First-principles data

Within DFT (LDA), monoclinic Mg2Cd2HgSeTe4 (C2, no. 5) (remark: doubtful: it includes the strain energy of another functional's geometry) is found to have an energy of mixing ΔE_mix (reference states: Cd4HgSeTe4 and Mg4HgSeTe4, both in space group I-4) of 1.406 meV per atom.